Computed values

According to GGA-PBE, V_S^{×} (site 5 of 5) in a sheet of W3S5Se (27-atom host supercell, chemical potentials taken from the elemental phases) (remark: doubtful: it includes the strain energy of another functional's geometry) has an E_form of 2.7 eV.
At the PW91 level, Li_i^{×} in diamond cubic Si [Fd-3m] (32-atom host supercell, chemical potentials taken from the elemental phases) (remark: doubtful: it includes the strain energy of another functional's geometry) shows an E_form of 0.5 eV.
At the GGA-PBEsol level, V_La^{×} in anti-ThCr2Si2-type La2BiO2 (25-atom host supercell, chemical potentials taken from the elemental phases) shows an E_form of 7.0 eV.
According to MACE-MPA-0 (machine-learned potential), V_Ru^{×} in RuRhGa2 [Fm-3m] (32-atom host supercell, chemical potentials taken from the elemental phases) has an E_form of 0.5 eV.
At the PET-MAD-S 1.6 (machine-learned potential) level, V_Ge^{×} in ordered Ge0.25Si0.75 [P3m1] (-1.5% biaxial (0001) strain, 36-atom supercell, Si-rich conditions) shows an E_form of 3.9 eV.
According to r²SCAN, Se_i^{×} in GeBiSbSe4 [R3m] (28-atom host supercell, chemical potentials taken from the elemental phases) (remark: doubtful: it includes the strain energy of another functional's geometry) has an E_form of 1.5 eV.
According to GGA-PBE, Si_i^{×} in ordered Ge0.375Si0.625 [Pm] (32-atom supercell, Ge-rich conditions) (remark: doubtful) has an E_form of 3.5 eV.
At the MACE-MPA-0 (machine-learned potential) level, a neutral Sb vacancy in NaTlSb2Te4 [P-1] (32-atom cell, from the pure elements) shows an E_form of 1.3 eV.
At the GGA-PBEsol level, Si_Ti^{×} in TiTaSi4 [Amm2] (30-atom host supercell, chemical potentials taken from the elemental phases) shows an E_form of 3.8 eV.
According to GGA-PBE, a neutral Ga vacancy (site 1 of 2) in ScGa2AlN4 [P3m1] (32-atom cell, from the pure elements) (remark: doubtful) has an E_form of 6.6 eV.
At the PET-MAD-S 1.6 (machine-learned potential) level, a neutral H interstitial in WN [P63/mmc] (36-atom cell, N-rich) shows an E_form of 1.9 eV.
According to PBE+D3(BJ), V_S^{×} (site 4 of 4) in ordered HfSTe0.5Se0.5 [P3m1] (36-atom host supercell, chemical potentials taken from the elemental phases) has an E_form of 4.3 eV.
According to r²SCAN, a neutral Si vacancy (site 2 of 3) in SrSi2 [Pnma] (24-atom cell, Si-rich) (remark: doubtful: it includes the strain energy of another functional's geometry) has an E_form of 1.2 eV.
At the LAK level, In_Ga^{×} (site 3 of 4) in ordered In0.2Ga0.8N [R3m] (30-atom host supercell, chemical potentials taken from the elemental phases) (remark: doubtful: it includes the strain energy of another functional's geometry) shows an E_form of 1.2 eV.
According to r²SCAN, V_Be^{×} (site 3 of 3) in Cd3Be3S5Se [P3m1] (36-atom host supercell, chemical potentials taken from the elemental phases) has an E_form of 4.2 eV.
At the GGA-PBEsol level, O_i^{×} in In2CS [R3m] (28-atom host supercell, chemical potentials taken from the elemental phases) shows an E_form of -0.5 eV.